vacant triply coordinated oxygen site next to a single Sc atom in ZrO2 with Δμ(O) set to −4 eV by VASP (PBEsol, Makov-Payne) (remark: Fermi level 2 eV below the conduction edge) → formation energy 0.419 eV
fourfold vacancy beside La in HfO2 at Δμ(O) = −4.1 eV by VASP (PBEsol, Makov-Payne) (remark: Fermi level 2 eV below the conduction edge) → formation energy 2.68 eV
4-fold vacancy in Y2O3 (Δμ(O) = −4.5 eV) by VASP (PBEsol, Makov-Payne) (remark: Fermi level 2 eV below the conduction edge) → formation energy 0.886 eV